First-principles data

HSE06 predicts that monoclinic SrMgZnAgSi$_{2}$ (Cm, No. 8) (remark: doubtful: it includes the strain energy of another functional's geometry) has an energy of mixing from SrMgAg2Si2 and SrMgZn2Si2 in the P-3m1 structure of 12.70 meV/atom.